DFT results

When HfSn$_2$F$_8$ [#12] ((001) biaxial strain, ε = +1.5%) is calculated with HSE06, the theoretical smallest direct gap is 5.248 eV.